Cs3Ge2BO7 (C2/c) / DFT (r2SCAN) / electron occupation of the 2p subshell per boron atom 1.0 / centre of gravity of the occupied B 2p states with respect to the top of the valence band -5.19 eV / electron occupation of the 2p subshell per oxygen atom 5.1 / centre of gravity of the occupied O 2p states with respect to the top of the valence band -2.07 eV
C10H16B2N2O2 (C2/c) / r²SCAN+rVV10 / electron occupation of the 2p subshell per oxygen atom 4.6 / centre of gravity of the occupied O 2p states with respect to the top of the valence band -5.39 eV / electron occupation of the 2p subshell per nitrogen atom 3.6 / centre of gravity of the occupied N 2p states with respect to the top of the valence band -4.71 eV
Sc1 Ti2 Zn3 (P4/mmm) / DFT (r2SCAN) / electron occupation of the 3d subshell per scandium atom 2.2 / scandium 3d band centre (filled states only, Fermi level at zero) -1.63 eV / electron occupation of the 3d subshell per titanium atom 3.2 / titanium 3d band centre (filled states only, Fermi level at zero) -1.48 eV / electron occupation of the 3d subshell per zinc atom 9.9 / zinc 3d band centre (filled states only, Fermi level at zero) -7.32 eV
Hf3TiZn8 (P3m1) / DFT (r2SCAN) / electron occupation of the 5d subshell per hafnium atom 3.6 / hafnium 5d band centre (filled states only, Fermi level at zero) -1.82 eV / electron occupation of the 3d subshell per titanium atom 3.1 / titanium 3d band centre (filled states only, Fermi level at zero) -1.14 eV / electron occupation of the 3d subshell per zinc atom 9.9 / zinc 3d band centre (filled states only, Fermi level at zero) -7.44 eV
H4 O6 Rb2 Te1 (C2/c) / r²SCAN+rVV10 / electron occupation of the 4p subshell per rubidium atom 6.0 / centre of gravity of the occupied Rb 4p states with respect to the top of the valence band -8.65 eV / electron occupation of the 1s subshell per hydrogen atom 0.3 / centre of gravity of the occupied H 1s states with respect to the top of the valence band -5.71 eV / electron occupation of the 5s subshell per tellurium atom 0.7 / centre of gravity of the occupied Te 5s states with respect to the top of the valence band -9.51 eV
C14H40N12O12Pt2 (P-1) / r²SCAN+rVV10 / electron occupation of the 2p subshell per nitrogen atom 3.2 / centre of gravity of the occupied N 2p states with respect to the top of the valence band -6.36 eV / electron occupation of the 1s subshell per hydrogen atom 0.6 / centre of gravity of the occupied H 1s states with respect to the top of the valence band -5.66 eV
C1 Co4 Fe2 Zn2 (I4/mmm) / DFT (r2SCAN) / electron occupation of the 3d subshell per iron atom 6.6 / iron 3d band centre (filled states only, Fermi level at zero) -3.26 eV / electron occupation of the 3d subshell per cobalt atom 7.9 / cobalt 3d band centre (filled states only, Fermi level at zero) -2.23 eV / electron occupation of the 3d subshell per zinc atom 10 / zinc 3d band centre (filled states only, Fermi level at zero) -7.23 eV
Cl5 Cu1 K2 Mn1 (Cmc2_1) / r²SCAN+U+rVV10 / electron occupation of the 3p subshell per chlorine atom 5.7 / centre of gravity of the occupied Cl 3p states with respect to the top of the valence band -4.17 eV
NiAs-type IrSn (P63/mmc) / DFT (r2SCAN) / electron occupation of the 5d subshell per iridium atom 8.2 / iridium 5d band centre (filled states only, Fermi level at zero) -2.55 eV / electron occupation of the 5s subshell per tin atom 1.4 / tin 5s band centre (filled states only, Fermi level at zero) -7.84 eV / electron occupation of the 5p subshell per tin atom 2.4 / tin 5p band centre (filled states only, Fermi level at zero) -3.71 eV
Au4 Ba2 Cu1 Ga3 (P-4m2) / DFT (r2SCAN) / electron occupation of the 5p subshell per barium atom 6.0 / barium 5p band centre (filled states only, Fermi level at zero) -13.58 eV / electron occupation of the 3d subshell per copper atom 9.8 / copper 3d band centre (filled states only, Fermi level at zero) -2.35 eV / electron occupation of the 5d subshell per gold atom 9.6 / gold 5d band centre (filled states only, Fermi level at zero) -4.90 eV
Au10 La1 Pt2 (Fmmm) / DFT (r2SCAN) / electron occupation of the 5d subshell per lanthanum atom 1.9 / lanthanum 5d band centre (filled states only, Fermi level at zero) -3.78 eV / electron occupation of the 4f subshell per lanthanum atom 0.2 / lanthanum 4f band centre (filled states only, Fermi level at zero) -2.63 eV / electron occupation of the 5d subshell per platinum atom 9.1 / platinum 5d band centre (filled states only, Fermi level at zero) -2.89 eV
Al3 Au6 La2 (R-3c) / DFT (r2SCAN) / electron occupation of the 3p subshell per aluminum atom 2.5 / aluminum 3p band centre (filled states only, Fermi level at zero) -3.68 eV